| formula | symmetry | case | functional | remark | result | lab value |
|---|---|---|---|---|---|---|
| CuZn2AlS4 | Pmn21 | (110) surface | the study of adsorption in HSE06 (starting from r2SCAN's structures) | - | adsorption energy E_ads of CO calculated with the HSE06 hybrid functional -0.47 eV | - |
| Sb3Te6Y | P2_1/m | - | r2SCAN+rVV10 | - | bulk modulus 29 GPa | - |
| Ba4O7W | C2/c | - | HSE | - | calculated smallest direct gap 3.94 eV; ρ 6.71 g/cm3; energy relative to competing phases 9 meV per atom | - |
| KNiVS4 | P42/mnm | (001) surface, no spin | r2SCAN+U+rVV10 | may be polar | E_surf 0.55 J/m^2 | - |
| CdMgP4Si2 | I-4 | neutral Cd vacancy (VCd), in the cadmium-rich limit | r²SCAN | - | E_f 3.37 eV | - |
| Sr2Sc5O9 | C2/m | (111) surface | r²SCAN | - | ionisation energy 2.92 eV | - |
| h-ZrRuP | P-62m | - | r²SCAN | - | net magnetization 0.00 μB per atom | - |
| NiAs-type BaO | - | - | r²SCAN | - | ρ 6.02 g/cm3; energy relative to competing phases 120 meV per atom; cohesive energy 5.08 eV/atom | BaO (Fm-3m): cohesive energy 983 kJ/mol, or 5.09 eV per atom (298.15 K, enthalpy of atomisation at 298 K); BaO (cubic, Fm-3m): density 5.992 g/cm³ (single crystal, 298 K) |
| Bi12MoSb11Te36 | P1 | - | r2SCAN+rVV10 | - | maximum magnetic moment on an individual atom 2.09 Bohr magnetons; FM stabilisation energy against the most favourable competing order -3 meV per magnetic atom | - |
| KNi2GaO6 | P-31m | - | r2SCAN+U | - | ΔHf -1.34 eV/atom | - |
| RhTa7Nb7TcO40 | Cm | (110) surface | r²SCAN | may be polar | E_surf 0.78 J/m^2 | - |
| AsCaRb | P4/nmm | - | r2SCAN+rVV10 | - | ρ 3.23 g/cm3; energy relative to competing phases -90 meV per atom; cohesive energy 3.08 eV/atom | - |
| MgRuSi | P4/nmm | - | r²SCAN | - | modulus of rigidity (G) 56 GPa; modulus of elasticity 143 GPa | - |
| B6CsN6O6Ti12 | P-62m | - | r2SCAN+rVV10 | - | weighted surface energy of the Wulff shape 0.91 J/m^2; fraction of the Wulff shape covered by the predominant {hkl} family 67 %; flatness of the Wulff polyhedron 4.29; elongation of the equilibrium crystal habit 1; sphericity (Wulff construction) 0.66; formation energy of a 5 nm nanoparticle -1.984 eV/atom | - |
| Cs4H6S3Se3Sr | R3c | - | HSE | - | ΔHf -0.88 eV/atom | - |
| La3O7Rh2 | Cmc2_1 | - | r²SCAN | the magnetic order is undecided | maximum magnetic moment on an individual atom 0.38 Bohr magnetons; net magnetization 0.07 T; Fermi-level spin polarization magnitude 100 %; FM stabilisation energy against the most favourable competing order 0.0 meV per magnetic atom | - |